Simulation summary

Within r²SCAN, an O atom (bonded to 2 In, 1 Ga and 1 Zn; 3.28 Å from the defect) at an O vacancy holding one H (charge +1; as H on metal; the missing O was bonded to 2 In and 1 Ga; nearest metals In at 2.0 Å, Ga at 2.0 Å, In at 2.1 Å, Ga at 3.0 Å and In at 3.5 Å) in underdense amorphous InGaZnO4 of density 5.24 g/cm³ (remark: such values missed their lab check; a learned potential made the glass) is found to have a quadrupole coupling C_Q of ¹⁷O of -2.02 MHz and a field-gradient asymmetry η of 0.69.